[DFT (r2SCAN)] monoclinic ZrO2 (P21/c), S on O's site, on the O site with 3 Zr neighbours at a mean 2.09 Å, net spin 1 μB at charge +5 and 0 μB at charge +4, in a metastable form at charge +4 (remark: it has rearranged away from the named sites; one charge is never the lowest (negative U); an unsure charge correction; one charge would lose its carrier to a band; the host itself traps this carrier about as well; this method missed its lab check): transition level (5+/4+) above E_v = -0.06 eV, transition level (5+/4+) below E_c = 4.22 eV
[G0W0@r2SCAN + r2SCAN+rVV10 relaxation energies] 2H-MoS2 (No. 194), Ba at the Mo position (Ba_Mo) (remark: a charge may not be stable; not converged with the cell's size; a doubtful quasiparticle; not checked against measurements): donor level (+/0) above E_v = 0.07 eV
[r2SCAN+rVV10] substitutional defect Sn_S in an unsupported 1T-SnS2 sheet one monolayer thick (remark: such values missed their lab check): acceptor level (0/-) above E_v = 2.12 eV, acceptor level (0/-) below E_c = -0.17 eV, (0/-1) charge transition level relative to the vacuum level = -4.99 eV, double acceptor level (-/2-) above E_v = 2.60 eV, double acceptor level (-/2-) below E_c = -0.65 eV, (-1/-2) charge transition level relative to the vacuum level = -4.51 eV
[r2SCAN with HSE06 band edges] hafnium zirconium oxide HfZrO4 (No. 2), Fe interstitial (Fe_i), ordered alloy (remark: a lower state may be missing; less sure for a partly filled d or f shell; an unsure finite-size correction; the host's gap may be too narrow): transition level (4+/3+) above E_v = 0.57 eV, transition level (4+/3+) below E_c = 4.81 eV
[DD-r2SCAN] cubic diamond (C), substitutional Se atom (Se_C), lowest-energy structure taken separately for each charge: double donor level (2+/+) above E_v = 3.02 eV, pressure coefficient of ε(+2/+1) − E_V = 4 meV/GPa, pressure coefficient of the depth of the (+2/+1) charge transition level below the conduction band edge = 1 meV/GPa
[DD-RSH-CAM] orthorhombic perovskite PbZrO3 (No. 55), Mg at the Pb position (Mg_Pb), Wyckoff site 4g, coordinated by 4 O atoms, average bond length 2.50 Å (remark: the carriers may be the host's own): transition level (2+/0) above E_v = 0.80 eV, transition level (2+/0) below E_c = 3.57 eV, transition level (0/2-) above E_v = 3.83 eV, transition level (0/2-) below E_c = 0.54 eV
[DD-RSH-CAM] wurtzite CdSe (P63mc), interstitial Cr (remark: a lower state may be missing; spin-orbit coupling matters here, and is left out; less sure for a partly filled d or f shell; this method missed its lab check): double donor level (2+/+) above E_v = 1.37 eV, double donor level (2+/+) below E_c = 0.73 eV
[HISS] wurtzite AlN (No. 186), Hg at the Al position (Hg_Al), spin state with total moment 1 μB for defect charge 0 and 0 μB for defect charge -1 (remark: this method missed its lab check): acceptor level (0/-) above E_v = 1.59 eV, acceptor level (0/-) below E_c = 5.03 eV
[r2SCAN+rVV10 with HSE06 band edges] 2H-MoSe2, Ga at the Mo position (Ga_Mo) (remark: this method missed its lab check): acceptor level (0/-) above E_v = 0.54 eV, acceptor level (0/-) below E_c = 0.86 eV, double acceptor level (-/2-) above E_v = 0.97 eV, double acceptor level (-/2-) below E_c = 0.42 eV
[r2SCAN+rVV10] Ti on P's site in free-standing monolayer phosphorene (remark: such values missed their lab check): acceptor level (0/-) above E_v = 1.16 eV, acceptor level (0/-) below E_c = -0.13 eV, (0/-1) charge transition level relative to the vacuum level = -4.03 eV
[rev-vdW-DF2] vacancy–substitutional complex V_S–Nb_W in a freestanding 2H-WS2 sheet (remark: such values missed their lab check): acceptor level (0/-) above E_v = 0.49 eV, acceptor level (0/-) below E_c = 1.37 eV, (0/-1) charge transition level relative to the vacuum level = -5.44 eV
[HISS] A-La2O3, missing O atom (v_O), O site, CN = 6 (La), d_avg = 2.73 Å, M = 0 μB (q = +2), 1 μB (q = +1), metastable at q = +2 (remark: this method missed its lab check): double donor level (2+/+) above E_v = 3.59 eV, double donor level (2+/+) below E_c = 2.30 eV
[hybrid DFT (HSE06)] zinc-blende SiGe (F-43m), Pd on Si's site, an ordered alloy, net spin 1 μB at charge +1 and 0 μB at charge 0 (remark: the same atoms are lower as another defect; the spin is unsure): donor level (+/0) above E_v = 0.22 eV, donor level (+/0) below E_c = 0.87 eV
[DD-RSH-CAM] monoclinic HfO2 (No. 14), Ce at the Hf position (Ce_Hf) (remark: less sure for a partly filled d or f shell; not checked against measurements): acceptor level (0/-) above E_v = 4.45 eV, acceptor level (0/-) below E_c = 2.34 eV
[DFT (r2SCAN)] indium gallium zinc oxide InGaZnO4 (No. 10), missing In atom complexed with W at the In position (v_In–W_In), cation-ordered supercell, global-minimum configuration found per charge state (remark: one charge would lose its carrier to a band; not checked against measurements): acceptor level (0/-) above E_v = 2.13 eV, pressure coefficient of ε(0/-1) − E_V = -16 meV/GPa, pressure coefficient of the depth of the (0/-1) charge transition level below the conduction band edge = 36 meV/GPa
[G0W0@r2SCAN + r2SCAN relaxation energies] ferroelectric LiNbO3, W interstitial (W_i) (remark: a lower state may be missing; spin-orbit coupling matters here, and is left out; less sure for a partly filled d or f shell; an unsure finite-size correction; the host's gap is unsure; the guest may have taken a host atom's site; not converged with the cell's size; not checked against measurements): transition level (6+/5+) above E_v = 3.37 eV
[DD-RSH-CAM] α-Ga2O3, Au at the Ga position (Au_Ga) (remark: spin-orbit coupling matters here, and is left out; less sure for a partly filled d or f shell; the host's gap may be too wide): double acceptor level (-/2-) above E_v = 4.32 eV, double acceptor level (-/2-) below E_c = 1.59 eV
[DD-r2SCAN] diamond cubic Si, Sn-vacancy complex (v_Si–Sn_Si), spin state with total moment 1 μB for defect charge +1 and 2 μB for defect charge 0 (remark: it has rearranged away from the named sites; the spin is unsure): donor level (+/0) above E_v = 0.19 eV, donor level (+/0) below E_c = 0.96 eV
[DFT (r2SCAN)] zinc-blende GaP (F-43m), Cu on Ga's site, in its lowest form at each charge (remark: not checked against measurements): double acceptor level (-/2-) above E_v = 0.64 eV, pressure coefficient of ε(-1/-2) − E_V = 1 meV/GPa, pressure coefficient of the depth of the (-1/-2) charge transition level below the conduction band edge = -20 meV/GPa
[hybrid DFT (HSE06)] sinoite (Si2N2O), missing N atom (v_N), lowest-energy structure taken separately for each charge (remark: the same atoms are lower as another defect; not checked against measurements): donor level (+/0) above E_v = 2.99 eV, pressure coefficient of ε(+1/0) − E_V = 25 meV/GPa, pressure coefficient of the depth of the (+1/0) charge transition level below the conduction band edge = 33 meV/GPa
[G0W0@r2SCAN + r2SCAN relaxation energies] wurtzite BeO, Mo interstitial (Mo_i) (remark: a lower state may be missing; less sure for a partly filled d or f shell; an unsure finite-size correction; the host's gap may be too narrow; not converged with the cell's size; not checked against measurements): transition level (2-/4-) above E_v = 9.21 eV
[G0W0@r2SCAN + r2SCAN+rVV10 relaxation energies] In4AsP3 (No. 215), H at the P position (H_P), ordered alloy (remark: not converged with the cell's size; not checked against measurements): transition level (2+/0) above E_v = 0.46 eV
[hybrid DFT (HSE06)] β-Si3N4, Os at the Si position (Os_Si), spin state with total moment 1 μB for defect charge -3 and 2 μB for defect charge -4 (remark: one charge is never the lowest (negative U); the spin is unsure; an unsure charge correction): transition level (3-/4-) above E_v = 4.80 eV, transition level (3-/4-) below E_c = 0.97 eV
[dielectric-dependent range-separated hybrid r2SCAN] interstitial B inside the layer in free-standing monolayer 2H-WSe2 (remark: the same atoms are lower as another defect; such values missed their lab check): donor level (+/0) above E_v = 0.95 eV, donor level (+/0) below E_c = 1.62 eV, (+1/0) charge transition level relative to the vacuum level = -4.81 eV, acceptor level (0/-) above E_v = 1.57 eV, acceptor level (0/-) below E_c = 1.01 eV, (0/-1) charge transition level relative to the vacuum level = -4.20 eV